DFT results

## Ba2PbTiO6 in Fm-3m
MACE-MPA-0 (machine-learned potential) results
remark: without LO-TO splitting
highest zone-center phonon frequency: 691 cm⁻¹

## Sb4TeSe in P-3m1
DFT-PBEsol results
volume: 28.7 Å³ per atom

## ordered AlSe0.5S0.5, nanosheet, biaxial in-plane strain ε = -0.75%
DFT-r2SCAN results
ionization potential: 6.36 eV

## hafnium tungsten oxide HfWO5 in #107
DFT-r2SCAN results
formation energy: -2.79 eV per atom

## Ag5Sb2Ni3O10 in #2
DFT-r2SCAN results
largest spin moment on one atom: 1.650 μB

## intermetallic Ti2Ta2Ru5Ni in #99
PET-OMat-S (machine-learned potential) results
volume: 14.8 Å³ per atom

## Y2Ni2SiTe in R3m, -3% biaxial strain in the (0001) plane, other dimensions held
DFT (LDA) results
energy relative to the unstrained cell: 29.30 meV/atom
mean in-plane stress, positive in tension: -8.840 GPa

## CoNi4Si10 in I4/m, at 5 GPa
DFT (LDA) results
density of states within about 0.4 eV of the Fermi level: 0.215 states/eV per atom

## HfZrNbN3 in P3m1
DFT-r2SCAN results
density of states within about 0.2 eV of the Fermi level: 0.346 states/eV per atom

## GaB2N2Sb in #156
PET-OMAD-S (machine-learned potential) results
elastic constant C11: -452.7 GPa
elastic constant C12: 782.1 GPa
elastic constant C13: 73.47 GPa
elastic constant C33: 333.0 GPa
elastic constant C44: -8.49 GPa

## platinum palladium nickel silicide PtPd2NiSi4 in #6
DFT-PBEsol results
lattice constant a: 5.443 Å
lattice constant b: 3.465 Å
lattice constant c: 5.925 Å
density: 8.603 g/cm³
mean distance to the nearest neighbour: 2.371 Å
β of the conventional cell: 90.17 °

## tin zinc fluoride Sn2ZnF6 in #71
HSE06@PBE results
computed band gap: 4.08 eV